Simulation summary

| Formula | System | Method | Bond length W-H [Å] | Shortest bond length W-W [Å] | Longest bond length W-W [Å] | Bond length W-C (to the adsorbate) [Å] |
|---|---|---|---|---|---|---|
| bare W(110) | surface W atom (bonded to H and 10 W, and to C of the adsorbate; level with the adsorbate-free surface's top heavy atom) beside intact adsorbed butanal, coverage 0.88 per nm² | r²SCAN+rVV10 | 2.08 | 2.64 | 3.36 | 2.24 |